First-principles data

When CsAgSnCl6 (space group P312) is calculated with r²SCAN, the formation energy is -1.3 eV per atom.

When Ti2NbPd8 (space group P-1) is calculated with r²SCAN, the density of states within about 0.4 eV of the Fermi level is 0.546 states/eV per atom.

When Y3CoTe (space group P2_1/m) is calculated with r²SCAN, the shortest distance between two atoms is 2.349 Å.

We ran r²SCAN on GdCu2 (space group Fd-3m) and found that its net magnetic moment is 2.6 μB per atom.

We ran r²SCAN on ordered AlP0.5As0.5 (space group P-1) and found that its volume is 17 Å³ per atom.

We ran MEAM (force field) on Pt3Cu2 (space group P4/m) and found that its elastic constant C44 is 71.27 GPa, its Poisson's ratio (Hill average) is 0.386, its longitudinal speed of sound in a polycrystal is 4.039 km/s, its transverse speed of sound in a polycrystal is 1.741 km/s and its elastic Debye temperature is 243.4 K.

We ran r²SCAN+D3(BJ)-ATM on S substituting for O in AgNCO (space group R-3) (1 in 6) and found that its substitution energy is 0.7 eV.

We ran LDA on a Ge substitutional on C (Ge_{C}) (site 3 of 3) in Y4C5 (space group Pbam) (1 out of 20) (remark: doubtful: it includes the strain energy of another functional's geometry) and found that its substitution energy is 1.8 eV.

When a (110) slab of Hf5VRu4 (space group P4/mmm) (film 9.1 angstroms in thickness) is calculated with GGA-PBEsol (remark: doubtful), the net magnetic moment is 0.0 μB per atom.

We ran PBEsol+DMFT on Zr2Co2Au (space group P4/mbm) and found that its largest lasting moment of a d shell in the paramagnet is 0.205 μB and its largest instantaneous moment of a d shell is 1.419 μB.

We ran optPBE-vdW on a (110) slab of Cu2SnSSe2 (space group Cmc2_1) (film 17.6 angstroms in thickness) and found that its ionization potential is 5.2 eV.

When a Si substitutional on Ga (Si_{Ga}) (site 3 of 8) in ordered GaSe0.625S0.375 (space group P3m1) (12.5% Si doping) is calculated with HSE, the calculated gap between filled and empty levels is 0.000 eV.